Formula	Symmetry	Case	Method	Remark	Result
the reaction Ni(cyclo[CCHCHCHCH])(Cp)* → Ni(Cp)* + cyclo[CCHCHCHCH]* on Ni-terminated δ-Ni2Si(100) (axes b < a < c)	-	-	r2SCAN+rVV10//rev-vdW-DF2	this method puts whole depositions too far uphill	reaction energy (each species adsorbed separately) 0.52 eV
F_O in amorphous In-Ga-Zn-O (In:Ga:Zn = 3:1:2)	-	at an O site originally bonded to Zn at 1.96 Å, Zn at 2.05 Å, In at 2.11 Å, In at 2.31 Å	DD-PBE0	a learned potential made the glass; not checked against measurements; one site in one model	reaction energy of filling the O vacancy (negative if favourable) (from ½F2, charge 0 when empty and +1 when filled, Fermi level at the conduction band minimum) -4.51 eV; reaction energy of filling the O vacancy (negative if favourable) (from ½F2, charge +2 when empty and +1 when filled, Fermi level at the conduction band minimum) -4.58 eV
Ge-terminated Si(001)-(2×1), clean apart from the reaction site, with Ge as the top atomic layer	-	reaction SiCl2* → SiCl* + Cl* (decomposition of an adsorbed fragment; the group's Cl moves to a surface Ge atom that is two bonds from its site) bridging the two atoms of one dimer (Ge and Ge), 2.36 nm² cell	r2SCAN+rVV10	-	Cl-Ge distance at the transition state (a bond that the reaction forms) 2.34 Å; Si-Cl distance at the transition state (a bond that the reaction breaks) 2.78 Å; lower bound on the transition state's imaginary frequency 101 cm-1
Bi2Nb3S6 (bismuth niobium sulfide)	P6_3/mcm	r2SCAN structure	DFT-PBEsol	-	mean Fermi velocity 3.99 ×10⁵ m/s
H at a subsurface interstitial site of Rh(110)	-	1.6 H atoms/nm², most stable site 2.15 to 4.3 Å deep	rev-vdW-DF2	-	largest displacement of a host atom 0.05 Å; strain energy of the host lattice 0.09 eV
Pca2₁ ZrO2 with 6.25% Sc on cation sites, compensated by vacancies on 1.56% of O sites	-	(111) film at +2% biaxial strain, one quasi-random Zr30Sc2O63 cell, uniform polarization reversal through the tetragonal structure	DFT-r2SCAN	the same calculation in r2SCAN+rVV10 missed its lab check; real films switch at far lower fields	intrinsic coercive field from the path's steepest slope (forward) 5.2 MV/cm; intrinsic coercive field from the path's steepest slope (backward) 5.6 MV/cm
the gas-phase reaction Ti(OMe)4(PMe3) → Ti(OMe)4 + PMe3	-	-	r2SCAN-D4//PBE0-D3(BJ)	not checked against measurements	bond dissociation enthalpy at 298 K 36.3 kJ/mol
added Zn atom in a-Si3N4	-	Fermi level at mid-gap	PBEsol on r2SCAN geometries	not checked against measurements; a learned potential made the glass; no lower charge was tried; the guest binds to a flaw of the glass in some cells	most stable charge state 0.00 e
diamond cubic Si	-	Pt–Al defect pair (Pt_Si–Al_Si), charge 0, spin 1/2, about C1 symmetry, nucleus: Al with 3 Si at 2.43 to 2.45 Å and 1 Pt at 2.44 Å, part of the defect, 3.86 Å from the atom with the most spin	DFT-HSE06	the isotropic part lacks core polarization	isotropic ²⁷Al hyperfine coupling a -15.1 MHz; axial ²⁷Al hyperfine coupling b (A∥ = a + 2b) -0.83 MHz
HN(CH3)2* → N(CH3)2* + H* on the N-terminated ε-TaN(10-11) surface	-	-	harmonic transition-state theory on r2SCAN+rVV10//rev-vdW-DF2	the same calculation in rev-vdW-DF2 missed its lab check on barriers	log10 of the forward rate constant in s⁻¹ (200 °C) 5.6; log10 of the forward rate constant in s⁻¹ (300 °C) 6.9; log10 of the forward rate constant in s⁻¹ (400 °C) 7.8; log10 of the backward rate constant in s⁻¹ (300 °C, per site at unit coverages) -2.3; log10 of the reaction probability per collision from the gas (300 °C) 0.0
SiBrCH3(ads) → CH3(ads) + SiBr(ads) on Si-terminated t-MoSi2(112)	-	-	optB88-vdW//rev-vdW-DF2	not checked against measurements; the surface itself rearranges	reaction energy (each species adsorbed separately) -0.04 eV
aqueous [Ru(C4H4O6)(H2O)3]	-	octahedral, singlet, ligand bound by 1 alcohol OH and 2 carboxyl O, protonated at alcohol O and coordinated alcohol O; ligand, in any protonation state: L-tartrate	B3LYP-D4/C-PCM with no outer waters	-	highest harmonic wavenumber 3809 cm-1